Simulation summary

| Formula | Space group | Case | Theory | Remark | Result |
|---|---|---|---|---|---|
| MgPb4S4Se | Imm2 | (100) surface, 6.1 Å film | revTPSS | doubtful | work function φ 4.1 eV |
| trigonal AgCuIrMg3Y3 | No. 143 | neutral Mg-on-Y antisite defect, 27-atom cell | rev-vdW-DF2 | - | near-Fermi-level density of states (DOS, window half-width ≈ 0.4 eV) 0.684 states/eV per atom |
| Hf2TiCu4Si4 | Immm | - | r²SCAN | - | computed energy band gap 0.0 eV |
| Mg3BN3 | P63/mmc | Pt substituting for B, 1 in 6 | r²SCAN | - | a-axis length 3.555 Å; lattice constant c 16.18 Å; average distance from the dopant site to its 2 nearest neighbors 1.843 Å; ΔV_atom/V_atom 2.246 % |
| monoclinic ordered Sn0.125Ge0.5625Si0.3125 | No. 8 | Bi on the Ge site (site 2 of 9), 1 in 27 | r²SCAN | - | a-axis length 7.015 Å; length of lattice vector b 4.048 Å; lattice constant c 26.77 Å; average distance from the dopant site to its 4 nearest neighbors 2.775 Å; ΔV_atom/V_atom 1.548 % |
| rhombohedral GaIn6P6Sn | No. 146 | far pair | PET-OMAD-S (machine-learned potential) | - | pair interaction energy E_int (negative values indicate attraction) -0.176 eV |
| orthorhombic CaO3Pb (100) | No. 62 | 11.8 Å film | r²SCAN+rVV10 | - | E_vac − E_CBM 5.5 eV |
| monoclinic CuV5 | No. 10 | - | PET-OMAD-S (machine-learned potential) | - | bulk elastic modulus 170 GPa |
| hexagonal Fe3Mn (0001) | No. 194 | 7.8 Å film | HSE | - | computed energy band gap 0.0 eV |
| HfNb2Ge | Cmcm | - | HSE | - | near-Fermi-level density of states (DOS, window half-width ≈ 0.2 eV) 0.504 states/eV per atom |
| tetragonal CoNi4Pt4 | No. 139 | - | MACE-MPA-0 (machine-learned potential) | - | min. optical phonon freq. at Γ (imag. as negative) 72.51 cm⁻¹ |
| rhombohedral ordered Sn0.2Ge0.8S0.4Se0.6 | No. 160 | neutral Se-on-Sn antisite defect, 40-atom cell, from the pure elements | DFT-LDA | - | defect formation enthalpy ΔHf 1.7 eV |
| tetragonal Ge2MgSrZn | No. 119 | - | GGA-PBEsol | - | cell volume per atom 21 Å³/atom |
| B1 NZr | - | Ru on the Zr site, 12.5% Ru | r²SCAN | - | near-Fermi-level density of states (DOS, window half-width ≈ 0.4 eV) 0.338 states/eV per atom |
| rhombohedral Br2CaHg | No. 166 | - | MS-PBEl | - | conduction-band effective mass 0.49 m₀ |
| tetragonal Ge3Ti4V | No. 140 | - | MVS | - | computed energy band gap 0.0 eV |